Computed values

silver gold germanide Ag5Au4Ge [P4/mmm] by r2SCAN meta-GGA → nearest neighbours (Ag–Ag) 2.89 Å, nearest neighbours (Au–Au) 2.89 Å, nearest neighbours (Ge–Ge) 2.89 Å
SrCaGe [Pnma] by r2SCAN meta-GGA → nearest neighbours (Ca–Ge) 3.04 Å, nearest neighbours (Sr–Ge) 3.27 Å
Rh6CuAl5 [Cmmm] by r2SCAN meta-GGA → nearest neighbours (Rh–Al) 2.55 Å, nearest neighbours (Rh–Cu) 2.59 Å
CeGdCu2O2S2 [P4mm] by r2SCAN meta-GGA → nearest neighbours (Gd–O) 2.26 Å, nearest neighbours (Ce–O) 2.33 Å, nearest neighbours (Cu–S) 2.39 Å
Mg14ZrGa intermetallic [Amm2] by r2SCAN meta-GGA → nearest neighbours (Mg–Ga) 3.02 Å, nearest neighbours (Mg–Mg) 3.04 Å, nearest neighbours (Zr–Ga) 3.08 Å
calcium aluminum selenide CaAl2Se4 [I422] by r2SCAN+rVV10 → nearest neighbours (Al–Se) 2.39 Å, nearest neighbours (Ca–Se) 3.18 Å
P4N3Cl11 [R3] by r2SCAN+rVV10 → nearest neighbours (P–N) 1.55 Å, nearest neighbours (P–Cl) 1.98 Å, nearest neighbours (Cl–Cl) 3.04 Å
TiPd3Al intermetallic [Cmcm] by r2SCAN meta-GGA → nearest neighbours (Pd–Al) 2.57 Å, nearest neighbours (Ti–Pd) 2.58 Å
SrEuCd2Sn2 intermetallic [P3m1] by r2SCAN meta-GGA → nearest neighbours (Cd–Sn) 2.94 Å, nearest neighbours (Eu–Cd) 3.27 Å, nearest neighbours (Sr–Cd) 3.33 Å
Ni3RhPt12 intermetallic [P4/mmm] by r2SCAN meta-GGA → nearest neighbours (Ni–Pt) 2.72 Å, nearest neighbours (Pt–Pt) 2.72 Å, nearest neighbours (Rh–Pt) 2.73 Å
strontium palladium aluminum silicide SrPdAlSi2 [I-4m2] by r2SCAN meta-GGA → nearest neighbours (Si–Si) 2.44 Å, nearest neighbours (Al–Si) 2.54 Å, nearest neighbours (Pd–Si) 2.54 Å, nearest neighbours (Sr–Si) 3.21 Å
V2CoRh intermetallic [P4/mmm] by r2SCAN meta-GGA → nearest neighbours (V–Co) 2.59 Å, nearest neighbours (V–Rh) 2.59 Å